DFT (r2SCAN) predicts that orthorhombic AgGaTeSe in I2₁2₁2₁ has a density of 5.76 g/cm³, an energy above competing phases of 14 meV/atom and a cohesive energy of 3.05 eV/atom.
DFT (r2SCAN) predicts that orthorhombic Ca₂BN₂Cl in Pnma has a density of 2.52 g/cm³, an energy above competing phases of -51 meV/atom and a cohesive energy of 5.30 eV/atom. Experiment gives Ca2BN2Cl (orthorhombic) a density of 2.5 g/cm³ (from X-ray cell).
DFT (r2SCAN) gives orthorhombic HfZr₂N₄ in Cmcm a density of 8.14 g/cm³, an energy above competing phases of 59 meV/atom and a cohesive energy of 7.04 eV/atom.
DFT (r2SCAN) predicts that tetragonal Cu₂InAlS₄ in I4̄ has a density of 4.18 g/cm³, an energy above competing phases of 5 meV/atom and a cohesive energy of 4.00 eV/atom.
DFT (r2SCAN) gives disodium sulfate-III a density of 2.74 g/cm³, an energy above competing phases of -141 meV/atom and a cohesive energy of 4.32 eV/atom. Measurements on Na2SO4 (Cmcm) find a density of 2.697 g/cm³ (III, 298 K). Measurements on Na2SO4 (Fddd) find a cohesive energy of 2877.2 kJ/mol (enthalpy of atomisation at 298.15 K).
r²SCAN+rVV10 predicts that trigonal SrCa₂Sb₂ in P3̄m1 has a density of 3.80 g/cm³, an energy above competing phases of -13 meV/atom and a cohesive energy of 3.64 eV/atom.
DFT (r2SCAN) gives rocksalt hafnium(III) nitride a density of 13.80 g/cm³, a cohesive energy of 7.45 eV/atom and a states at Fermi level of 0.298 per eV per atom. Experimentally, HfN (Fm-3m) has a density of 14 g/cm³ and a cohesive energy of 7.57 eV per atom (cubic, atomization energy from thermochemical data at 298 K).